r²SCAN predicts that interstitial H near the Si(111)/SiO2 interface (on the a-SiO2 side, 2.0 Å from interface 2, bonds: 1 O at charge +1, 1 H at charge -1) (remark: one site in one model; shallow levels aren't counted; the defect moves or rebonds away from this site) has a most stable defect charge state with the Fermi energy at the top of the silicon valence band of 1 e and a stable defect charge at the n-type limit of the Si gap (EF = E_CBM) of -1 e.